We ran rev-vdW-DF2 with HSE06 band edges on As replacing Ga (AsGa) in ordered Ga0.25Al0.75P [P-43m, cubic] (ordered alloy, chemical potentials referenced to the elemental phases) (remark: not checked against measurements) and found that its defect formation energy at mid-gap is 2.24 eV and its stable charge state q at midgap E_F is 1 e.